Crystal, Case, Method, Remark, Arrhenius activation energy of the reaction from the adsorbed state (250 °C) [eV], Log10 of the rate constant of the reaction from the adsorbed state in s⁻¹ (250 °C), Log10 of the reverse rate constant in s⁻¹ (250 °C), Log10 of the reaction probability per collision (250 °C)
amorphous HfO₂ surface bearing 6.7 OH groups per nm², "reaction [C3H7O]* + Hf(NMe2)4 → NMe2* + [C3H7O]Hf(NMe2)3 (Hf(NMe2)4 = tetrakis(dimethylamido)hafnium) at a full inhibitor layer of isopropanol (bound by iPrOH + OH* → C3H7O* + H2O; 5.0 per nm²), cell footprint 1.19 nm², gas pressure set to 10 Pa", transition-state theory on ωB97M-V//r2SCAN+rVV10, "not checked against measurements; from a constrained structure, not a true saddle; one patch of a glass that a learned potential made; the top may be a constrained point on the way into the layer; with estimated vibrations", 2.53, -16.8, -4.4, -28.8